| compound | space group | system | functional | result |
|---|---|---|---|---|
| ZnIrF6 | R-3 | - | PBEsol | elastic constant C13 32.62 GPa; elastic constant C33 82.59 GPa; elastic constant C44 36.51 GPa; largest spin moment on one atom 0.547 μB; Poisson's ratio (Hill average) 0.222; longitudinal speed of sound in a polycrystal 3.236 km/s |
| Zn8Mn3Hf | P3m1, No. 156 | - | PBEsol | density of states within about 0.4 eV of the Fermi level 0.631 states/eV per atom; spin polarisation near the Fermi level -60.07 %; largest spin moment on one atom 3.477 μB |
| Fe3Ge | Pm-3m, No. 221 | - | PBEsol | elastic Debye temperature 430.9 K |
| FeKF6 | R-3, No. 148 | - | r2SCAN | bulk modulus 23 GPa |
| GaMnAg2Se4 | Fmm2, No. 42 | - | PBEsol+DMFT | largest lasting moment of a d shell in the paramagnet 4.218 μB; largest instantaneous moment of a d shell 4.301 μB |
| XeF4 | I4/m, No. 87 | at 8 GPa | evGW@r2SCAN | calculated smallest direct gap 7.700 eV |
| Ni4Ir | I4/mmm, No. 139 | - | HSE06 | net moment 0.83 μB/atom |
| cubic ZrBaO3 | - | (110) biaxial strain, ε = -3% | TM | mean electron mass 0.48 m_e |
| Ga4P3Bi | I-42m, No. 121 | - | PBEsol | energy of formation -0.23 eV/atom |
| ZnNi2AgSc4 | R-3m, No. 166 | - | r2SCAN | energy of formation -0.38 eV/atom |
| Mn5PtCo6 | Cmmm | - | PBEsol | volume 11.4 Å³/atom |
| Sc6As3Sb2Bi | C2/m, No. 12 | - | SevenNet-0 (machine-learned potential) | volume 23.3 Å³/atom |